DFT results

crystal; space group; case; functional; substitutional energy [eV]
GaFe; R-3m; Cd_Ga center (site 1 of 3), site fraction 1/13; r²SCAN; 2.2